H-transfer step from adsorbed HN(CH3)2 to the Mo(111) surface, HN(CH3)2* → N(CH3)2* + H* | harmonic transition-state theory on optB88-vdW//rev-vdW-DF2 (remark: the same calculation in rev-vdW-DF2 missed its lab check on barriers) | log10(kf/s⁻¹) at 200 °C: 6.7 | log10(kf/s⁻¹) at 300 °C: 7.9 | log10(kf/s⁻¹) at 400 °C: 8.7 | log10 of the backward rate constant in site⁻¹ s⁻¹ at 300 °C and unit coverages: 1.5 | log10 of the reactive uptake coefficient per gas-surface collision at T = 300 °C: 0.0
reaction Ru(CH3)Cp(CO)2* + O* → Ru(cyclo[CCHCHCHCH])(CH3)(CO)2* + OH* on Ru(0001) | harmonic transition-state theory on r2SCAN+rVV10//rev-vdW-DF2 (remark: the same calculation in rev-vdW-DF2 missed its lab check on barriers) | log10 k_fwd (s⁻¹ per site, unit coverages) at 200 °C: 0.6 | log10 k_fwd (s⁻¹ per site, unit coverages) at 300 °C: 2.8 | log10 k_fwd (s⁻¹ per site, unit coverages) at 400 °C: 4.3 | log10 of the backward rate constant in site⁻¹ s⁻¹ at 300 °C and unit coverages: -5.7